DFT results

* M'-type LuTaO4, Pr at the Lu position, in the growth limit that most favours this defect: r²SCAN with HSE06 band edges formation energy with the Fermi level at midgap 0.27 eV
* CePtAl2 in Cmcm, (001)-oriented surface, Al termination above CePt: r2SCAN electron work function 3.90 eV
* GaP in F-43m, C diffusing interstitially, zinc-blende, q=0: r2SCAN 3D migration barrier 0.81 eV
* calcium-ferrite-type CaGa2O4, (001)-oriented surface, O termination above O and 2 Ga: r2SCAN outward relaxation of surface O atoms relative to the slab center 0.03 Å
* SrB4S7 in Pmn2_1, (100)-oriented surface, SrS termination above BS2, from the bulk band edges: HSE06 ionisation energy 5.33 eV
* La3Cu3Bi4 in I-43d, interstitial Bi, in the growth that favours it most: r²SCAN+rVV10 with HSE06 band edges formation energy at the VBM for charge state +1 3.58 eV, formation energy at the VBM for charge state 0 4.11 eV
* ScFe4Si2 in Pnnm, (110)-oriented surface, Si termination above 2 Sc: r2SCAN electron work function 3.69 eV
* ZnGe0.625Sn0.375P2 in I-42d, random solid solution: r2SCAN ΔE_f -0.28 eV atom⁻¹
* HfO2 in Pca21, vacancy of Hf next to a vacancy of O: PBE0 (remark: the host may rearrange around v_Hf–v_O(0)) transition level ε(0/2−) measured from the VBM 1.87 eV
* chalcopyrite AgGaS2 in I-42d, Ga on S's site: HSE06 (remark: further charges may be stable) ZPL (h⁺ capture at q = 0) 1.33 eV, lattice relaxation energy for hole capture by the 0 charge state 0.35 eV, mean phonon energy of the q → q + 1 hole-capture transition with q = 0 23 meV, lower bound to the Huang-Rhys S factor for hole capture at a centre in charge state 0 15.3, classical NMP hole-capture barrier (initial charge state 0) 0.69 eV, peak emission energy E_em for hole capture at charge 0 (if radiative) 0.98 eV
* AlB2-type YbB2, (10-11)-oriented surface, B termination above Yb: r2SCAN local magnetic moment of the topmost Yb atoms 0.03 μ_B
* BaBi3 in Pm-3m, (111)-oriented surface, BaBi3 termination above BaBi3: r²SCAN+rVV10 outward relaxation of surface Ba atoms relative to the slab center -0.03 Å, outward relaxation of surface Bi atoms relative to the slab center -0.14 Å
* Bi2GeO5 in Cmc21, Ge on Bi's site: HSE06 transition level ε(3+/+) measured from the VBM 0.85 eV, transition level ε(3+/+) measured down from the CBM 2.94 eV, transition level ε(+/−) measured from the VBM 2.44 eV, transition level ε(+/−) measured down from the CBM 1.35 eV
* 2H-SiC in P6_3mc, neutral Si vacancy, Si-rich chemical potentials: r2SCAN formation energy before relaxation 8.39 eV, ΔM_net 0.0 μ_B
* Na2Si2O5 in P2_1/c, (001)-oriented surface, Na termination above NaO: r2SCAN outward relaxation of surface Na atoms relative to the slab center -0.14 Å
* Li2PdO2 in Immm, F on O's site: r²SCAN with HSE06 band edges number of unpaired electrons in the +1 charge state 0.00, number of unpaired electrons in the 0 charge state 1, number of unpaired electrons in the -1 charge state 0.00